* orthorhombic barium hafnium sulfide (#65), vanadium-for-Hf substitution, 1 in 6: HSE (remark: doubtful: it includes the strain energy of another functional's geometry) ΔE_sub 2.72 eV
* tetragonal TiIrO₄ (#109): GGA-PBEsol mean atomic volume 10.5 Å^3/atom